{"formula": "BN", "sg": "F-43m", "case": "Cr on B's site, charge -2, spin 5/2, about Td symmetry, nucleus: B with 4 N at 1.55 to 1.57 Å, 3.61 Å from the atom with the most spin, mean of 6 alike", "xc": "r2SCAN on HSE06 geometries", "quadrupole coupling eQVzz/h of ¹¹B [MHz]": -0.25, "net spin on the atom (in its Voronoi cell) [electrons]": 0.006}